crystal  space group  case  method  result
BiCsSSe  R3m, rhombohedral  ε_biax = +0.8% in the (0001) plane  DD-r²SCANH  theoretical electronic band gap 1.94 eV
Hf8FeCoZn2  I4/mmm  -  PBEsol  compression modulus 131 GPa